DFT results

B3LYP-D4/C-PCM with 12 explicit outer waters run on [Ni(C2F3O2)(H2O)5]⁺ cation in water, octahedral, triplet, ligand bound by 1 carboxyl O; ligand, in any protonation state: trifluoroacetate finished: mean coordination bond length ⟨Ni–O(carboxyl)⟩ = 2.067 Å, mean nickel–oxygen distance for inner-sphere water ligands = 2.106 Å, total number of HBs donated to the outer solvating waters = 9, number of H-bonds accepted by the solute from the outer waters = 5
B3LYP-D4/C-PCM with 12 explicit outer waters run on [Ni(C3H2O4)2(H2O)2]²⁻ in aqueous solution, octahedral, triplet, ligand bound by 4 carboxyl O; ligand, in any protonation state: malonate finished: mean coordination bond length ⟨Ni–O(carboxyl)⟩ = 2.058 Å, mean nickel–oxygen distance for inner-sphere water ligands = 2.123 Å, total number of HBs donated to the outer solvating waters = 4, number of H-bonds accepted by the solute from the outer waters = 10
B3LYP-D4/C-PCM with 12 explicit outer waters run on aqueous [Ni(C2H3O2)(OH)(H2O)4], octahedral, triplet, ligand bound by 1 carboxyl O; ligand, in any protonation state: acetate finished: mean coordination bond length ⟨Ni–O(carboxyl)⟩ = 2.131 Å, mean bond length ⟨Ni–OH⟩ = 2.038 Å, mean nickel–oxygen distance for inner-sphere water ligands = 2.114 Å, total number of HBs donated to the outer solvating waters = 6, number of H-bonds accepted by the solute from the outer waters = 5
B3LYP-D4/C-PCM with 12 explicit outer waters run on [Ni(C2H4NO2)2(H2O)2] in water, octahedral, triplet, ligand bound by 2 amine N and 2 carboxyl O; ligand, in any protonation state: glycinate finished: mean coordination bond length ⟨Ni–O(carboxyl)⟩ = 2.087 Å, avg. d(Ni–N_amine) = 2.091 Å, mean nickel–oxygen distance for inner-sphere water ligands = 2.152 Å, total number of HBs donated to the outer solvating waters = 6, number of H-bonds accepted by the solute from the outer waters = 6
B3LYP-D4/C-PCM with 12 explicit outer waters run on [Ni(C2H4NO2)(H2O)4]⁺ cation in water, octahedral, triplet, ligand bound by 1 amine N and 1 carboxyl O; ligand, in any protonation state: glycinate finished: mean coordination bond length ⟨Ni–O(carboxyl)⟩ = 2.046 Å, avg. d(Ni–N_amine) = 2.086 Å, mean nickel–oxygen distance for inner-sphere water ligands = 2.125 Å, total number of HBs donated to the outer solvating waters = 8, number of H-bonds accepted by the solute from the outer waters = 6
B3LYP-D4/C-PCM with 12 explicit outer waters run on [Ni(C3H2O4)(OH)(H2O)3]− in water, octahedral, triplet, ligand bound by 2 carboxyl O; ligand, in any protonation state: malonate finished: mean coordination bond length ⟨Ni–O(carboxyl)⟩ = 2.069 Å, mean bond length ⟨Ni–OH⟩ = 2.034 Å, mean nickel–oxygen distance for inner-sphere water ligands = 2.133 Å, total number of HBs donated to the outer solvating waters = 6, number of H-bonds accepted by the solute from the outer waters = 8